DFT results

When Fe₂Rh₅Si [Pbam, orthorhombic] is calculated with MACE-MPA-0 (machine-learned potential), the bulk modulus K is 222 GPa.
When FeNi₅Al₂ [I4/mmm, tetragonal] is calculated with PET-OMat-S (machine-learned potential), the bulk modulus K is 165 GPa.
We ran r2SCAN on NbCu₂Al [P4/mmm, tetragonal] and found that its bulk modulus K is 159 GPa.
When C₆N₄ [P2₁/c, monoclinic] is calculated with r2SCAN+D3(BJ), the bulk modulus K is 9 GPa.
We ran PBEsol on YFeC₂ [P4/nmm, tetragonal] and found that its bulk modulus K is 196 GPa.
We ran PBEsol on Zr₂CoRuSi₂ [C2/m, monoclinic] and found that its bulk modulus K is 193 GPa.
When LiNbIrGa [F4̄3m, cubic] is calculated with r2SCAN, the bulk modulus K is 184 GPa.
When FrAg₂CuTe₂ [C2/m, monoclinic] (in the FrAg₂CuSe₂ lattice) is calculated with HSE06, the bulk modulus K is 17 GPa.
We ran PET-OMat-S (machine-learned potential) on Rh₃Tl₄ [R3̄m, rhombohedral] and found that its bulk modulus K is 87 GPa.
We ran rVV10 on ordered Al₀.₅Ga₀.₅Te [Cm, monoclinic] and found that its bulk modulus K is 26 GPa.
When SnMnCrO₆ [P312, trigonal] is calculated with MACE-MPA-0 (machine-learned potential), the bulk modulus K is 173 GPa.
We ran PET-OMat-S (machine-learned potential) on Li₅Co₂S₄Br [Imm2, orthorhombic] and found that its bulk modulus K is 29 GPa.